Calculated properties

We ran DFT (PBEsol) on monoclinic Cs<sub>2</sub>O<sub>2</sub>S<sub>2</sub>W in C2/c and found that its static dielectric constant ε<sub>0</sub> is 6.3.
We ran PET-OMat-S (machine-learned potential) on Hf2AlC MAX phase in P63/mmc and found that its cell volume per atom is 16.7 A^3/atom.
When Co4Ni2Al5In in I4/mmm is calculated with BEEF-vdW, the near-Fermi-level density of states (DOS, window half-width ≈ 0.4 eV) is 0.591 states/eV per atom and the alloy formation enthalpy from the P4/mmm parent compounds Co<sub>2</sub>NiAl<sub>3</sub> and Co<sub>2</sub>NiIn<sub>3</sub> is 49.87 meV per atom.
We ran optB88-vdW on rhombohedral AsTeY<sub>2</sub> in R-3m (cell parameters taken from Sc<sub>2</sub>AsTe) and found that its near-Fermi-level density of states (DOS, window half-width ≈ 0.2 eV) is 0.331 states/eV per atom and its average Fermi velocity is 6.939 10⁵ m/s.
We ran DFT (PBEsol) on orthorhombic Ir-Pt-Cu-Al compound Ir<sub>2</sub>PtCu<sub>2</sub>Al<sub>3</sub> in Cmm2 and found that its Debye temperature from elastic constants is 327.7 K.
We ran LAK on tetragonal Sr-Ga-Bi compound SrGa<sub>2</sub>Bi in P4/mmm (remark: doubtful) and found that its average Fermi velocity is 6.404 10⁵ m/s.
When tetragonal Sc-Pd-Zn compound Sc<sub>3</sub>Pd<sub>2</sub>Zn in P4/mmm is calculated with HSE06 hybrid DFT, the bulk elastic modulus is 99 GPa.
When orthorhombic niobium tungsten molybdenum silicide NbWMoSi<sub>6</sub> in Fmm2 is calculated with r2SCAN meta-GGA, the mass per unit volume is 7.247 g/cm^3, the ⟨d<sub>NN</sub>⟩ is 2.617 angstrom, the lattice parameter along the a axis is 4.568 angstrom, the lattice parameter b is 7.927 angstrom, the length of lattice vector c is 13.70 angstrom and the mean Nb-site bond distance (CN = 10) is 2.642 angstrom.
We ran HSE06 hybrid DFT on MoCdInF6 in P312 and found that its calculated VBM–CBM gap is 3.06 eV.
When rhombohedral indium gallium antimonide In<sub>3</sub>GaSb<sub>4</sub> in R-3m is calculated with HSE06 hybrid DFT, the cell volume per atom is 26.9 A^3/atom.
We ran DFT (PBEsol) on rhombohedral lead cadmium tin sulfide Pb<sub>2</sub>CdSnS<sub>4</sub> in R3m and found that its E<sub>f</sub> is -0.53 eV/atom.
We ran DFT (PBEsol) on cubic barium tantalum tin oxide Ba<sub>2</sub>TaSnO<sub>6</sub> in Fm-3m (remark: without LO-TO splitting) and found that its highest optical phonon frequency at Γ is 760 1/cm.